First-principles data

Zr2Ni2GaSb (I-42d), CB electrons / HSE06 with spin–orbit coupling / thermoelectric power at 300 K and a carrier density of 1e+18 cm⁻³ -521 μV/K / thermoelectric power at 300 K and a carrier density of 1e+19 cm⁻³ -328 μV/K / thermoelectric power at 300 K and a carrier density of 1e+20 cm⁻³ -157 μV/K / thermoelectric power at 300 K and a carrier density of 1e+21 cm⁻³ -38 μV/K
AgTiF5 (Immm) / r²SCAN (remark: has imaginary modes) / frequency of the most unstable phonon mode -34 cm^-1 / maximum phonon frequency 749 cm^-1 / highest long-wavelength LO phonon frequency ωLO 749 cm^-1
V2O3F (Amm2), at 600 kelvin / r2SCAN+U / median mean free path of heat-carrying phonons 9.8 nm / median velocity of the phonons responsible for heat conduction 4.0 km s⁻¹ / median relaxation time τ of the heat carriers 2.2 ps
Ag2Al2Se3S (C2) / r²SCAN / maximum phonon frequency 457 cm^-1 / highest long-wavelength LO phonon frequency ωLO 457 cm^-1 / average phonon frequency 185 cm^-1 / Debye temperature from the first moment of the phonon density of states 354 K / largest gap in the phonon spectrum 81 cm^-1 / zero-point vibrational energy (ZPVE) 34.4 meV atom⁻¹